Computed values

Compound, Space group, Case, Method, Remark, Result
tetragonal Ni5Pd2Fe(1 0 0) slab, I4/mmm, 7.3 Å slab, HSE06, -, magnetization M 1.04 μB per atom
tetragonal CuAu4Sr2Si3, P-4m2, "Ni_Au (site 2 of 3), 1/12 substitution", OFR2, -, D(E) averaged from about 0.4 eV below to about 0.4 eV above EF 0.374 states/eV per atom
tetragonal MoRbPO5Cl(1 0 0) slab, P4/nmm, 12.9 Å slab, PBEsol, -, CBM depth below vacuum 4.47 eV
tetragonal ZnBaSe2(1 0 1) slab, P42/m, 4.3 Å slab, PBEsol, -, CBM depth below vacuum 2.94 eV
trigonal WSi2C3, P3m1, "P_C (next to 4 Si), 1/12 substitution", SevenNet-l3i5 (machine-learned potential), -, energy of substitution 0.54 eV
monoclinic ordered WSe1.5Te0.5, Pm, "freestanding sheet, number of layers: 2", SOGGA, -, calculated energy gap 0.00 eV
orthorhombic strontium peroxide, Cmcm, "Y_Sr, 1/12 substitution", PBEsol, -, net spin magnetic moment per cell 1 μB; largest atomic spin magnetic moment 0.467 μB
triclinic CuAg2AsO4, P1, "Au_Ag (8-fold site), 1/10 substitution", r²SCAN+D3(BJ), -, energy of substitution 1.16 eV
orthorhombic AgAuLa2Mg4(1 1 0) slab, Amm2, 8.0 Å slab, HSE06, -, calculated energy gap 0.00 eV
monoclinic scandium disilicide, C2/c, "Hf_Sc, 1/16 substitution", HSE06, -, D(E) averaged from about 0.4 eV below to about 0.4 eV above EF 0.306 states/eV per atom
Ba2AuSn3, Fmmm, "Pt substituting for Au, 1 in 4", N12, doubtful: it includes the strain energy of another functional's geometry, energy of substitution -0.28 eV
MgZrRhIn, F-43m, "neutral Mg-on-Zr antisite, 32-atom cell", HSE12s, -, calculated E_gap (HOMO-LUMO) 0.000 eV; largest atomic spin magnetic moment 0.122 μB
rhombohedral ordered NaTa0.5Nb0.5O3, R3, -, WC, doubtful: it includes the strain energy of another functional's geometry, formation energy referenced to the R3c phases of NaTaO3 and NaNbO3 1.881 meV per atom
chalcopyrite lithium aluminum telluride, -, -, r²SCAN+D3(BJ), doubtful: it includes the strain energy of another functional's geometry, enthalpy of formation -0.83 eV/atom
Sc3BPb, R-3m, "As substituting for Pb, 1 in 7", PBEsol, -, calculated E_gap (HOMO-LUMO) 0.000 eV
tetragonal Ta4VHfSi4, P4/m, -, LAK, doubtful: it includes the strain energy of another functional's geometry, formation energy referenced to the P4/mbm phases of VTa2Si2 and HfTa2Si2 27.47 meV per atom
tetragonal Al4Cu2Ag(1 0 0) slab, I4mm, 4.1 Å slab, HSEsol, doubtful: it includes the strain energy of another functional's geometry, surface formation energy 1.25 J m⁻²
rhombohedral V2NbC2, R-3m, "v_C (q = 0), 35 atoms per supercell, pure elements as reference", HSE06, doubtful: it includes the strain energy of another functional's geometry, E_form 1.47 eV
tetragonal Co3TaTi2, P4/mmm, "Nb_Ti, 1/8 substitution", PET-OMat-S (machine-learned potential), -, energy of substitution 0.92 eV
rhombohedral Mn3RhTe8, R-3m, -, rVV10, -, incompressibility 33 GPa
rhombohedral RuLa2Si(11-20) slab, R3m, 6.3 Å slab, PET-MAD-S 1.6 (machine-learned potential), -, surface formation energy 1.03 J m⁻²
tetragonal AgTiZr(1 0 1) slab, P4/nmm, 9.7 Å slab, LDA, -, D(E) averaged from about 0.2 eV below to about 0.2 eV above EF 1.320 states/eV per atom
hexagonal InPd3(0001) slab, P63/mmc, 11.3 Å slab, LDA, doubtful, D(E) averaged from about 0.2 eV below to about 0.2 eV above EF 0.734 states/eV per atom
HfNAt, Pmmn, -, r²SCAN+D3(BJ), -, hole conductivity effective mass (directional harmonic mean) 0.294 m_0